O vacancy with added H near the amorphous Al₂O₃/amorphous InGaZnO₄ interface, depth in a-Al₂O₃ = 0.4 Å, relative to interface 2 / HISS (remark: one site in one model; one charge is only metastable; the passivant doesn't stay bonded at the defect; the defect moves or rebonds away from this site; includes a wider rearrangement of the stack; an unsure charge correction; its depth differs with its charge; the same calculation in HSE06 missed its lab check) / transition level above valence band of amorphous InGaZnO4 (+3/+2) 5.66 eV / transition level above valence band of amorphous InGaZnO4 (+3/+1) 4.15 eV
Ga replacing Si near the interface of an amorphous SiO₂ layer on amorphous InGaZnO₄, 4-coordinated site (all O) in amorphous SiO₂, 1.3 Å away from interface 1 / r2SCAN (remark: one site in one model; a metastable level in HSE06; the same calculation in HSE06 missed its lab check) / transition level above valence band of amorphous InGaZnO4 (0/-1) 0.06 eV
interstitial O near the interface of amorphous HfO2 on amorphous InGaZnO4, 3.2 Å into the amorphous HfO2 from interface 2, bonded to 1 Hf + 1 O at charge +2, bonded to 1 Ga + 2 In + 1 Zn at charge -2 / HSE06 (remark: one site in one model; a metastable level; not converged with the cell's size; its depth differs with its charge; this method missed its lab check) / transition level above valence band of amorphous InGaZnO4 (+2/+1) 1.56 eV / transition level below conduction band of amorphous InGaZnO4 (+2/+1) 1.07 eV / transition level above valence band of amorphous HfO2 (+2/+1) 1.06 eV / transition level below conduction band of amorphous HfO2 (+2/+1) 4.50 eV